Calculated properties

r2SCAN+SOC gives Ta$_2$AlO$_6$ (001) [P4$_2$/mnm] (d$_{slab}$ = 17.9 Å) a VBM depth below vacuum of 5.1 eV.
PBEsol+D3(BJ) gives CaMgF$_4$ [I4$_1$md] (remark: doubtful: it includes the strain energy of another functional's geometry) an alloy formation enthalpy from the P42/mnm parent compounds MgF$_2$ and CaF$_2$ of 31.78 meV/atom.
vdW-DF-cx predicts that SrCaSe$_4$ [P4/nbm] has an atomic volume of 26 Å³/atom.
SOGGA gives U$_2$Pd$_2$In (100) [P4/mbm] (d$_{slab}$ = 7.5 Å) a magnetic moment per atom of 0.1 μB per atom.
DFT-HSE06 predicts that Mg substituting for Zn (MgZn) in Cd$_3$ZnSe$_4$ [Pmm2] (1 out of 4) has a calculated largest energy gap near the Fermi level of 1.681 eV and a calculated E$_{LUMO}$ − E$_{HOMO}$ of 1.681 eV.
PET-MAD-S 1.6 (machine-learned potential) predicts that FrAgS [Cmcm] has a min. optical phonon freq. at Γ (imag. as negative) of 40.75 1/cm.
DFT-r2SCAN predicts that TiVMoCo (110) [F-43m] (d$_{slab}$ = 10.5 Å) has a WF of 4.6 eV.
DFT-r2SCAN gives Ag$_2$Cd$_4$InGaSe$_8$ [Amm2] an atomic volume of 28 Å³/atom.